Simulation summary

Formula  Space group  Functional  Remark  Magnetic moment [μB per atom]
NaLa5Si12O2N20  P4  HSE06 hybrid DFT  -  0.00
gamma-TiAl  P4/mmm  r2SCAN meta-GGA  the magnetic order is undecided  0.00
ordered Ga2Ge0.5Si0.5Te2  P3m1  r²SCAN+rVV10  -  0.00
SnP2N4  Pna21  r²SCAN+rVV10  -  0.00
ZnMoO4  Cmcm  r2SCAN meta-GGA  -  0.00
CaFe3C  Pm-3m  r2SCAN meta-GGA  -  0.00
Ca2AlPCl4  P-3m1  r2SCAN meta-GGA  -  0.00
Ca4Mg5Rh2O4  I4/mmm  r²SCAN+rVV10  -  0.00
LaW2Si2C  P4/mmm  r2SCAN meta-GGA  -  0.00
Rb3VSe4  Pnma  r²SCAN+rVV10  -  0.00
NaAcTe2  R-3m  r²SCAN+rVV10  -  0.00
LiNbIrAl  F-43m  r²SCAN+rVV10  -  0.00
Zr2TaC3  P-3m1  r2SCAN meta-GGA  -  0.00
Rh4Hg2Zn3H  I4/mmm  DFT (PBEsol)  -  0.00
KInH4  Pnma  r2SCAN meta-GGA  -  0.00
CuTi2O5  Cmcm  r²SCAN+U  the magnetic order is undecided  0.12